compound, system, functional, remark, oxygen-17 quadrupolar coupling C_Q [MHz]
InGaZnO4 in the amorphous phase, "O atom (bonded to 2 In and 2 Ga; 3.19 Å from the defect) at interstitial H (charge +1; as a hydroxyl; nearest metals In at 2.3 Å, Ga at 2.4 Å, In at 2.5 Å, Ga at 2.6 Å and Ga at 2.9 Å)", LAK on r2SCAN geometries, such values missed their lab check; a learned potential made the glass, -1.34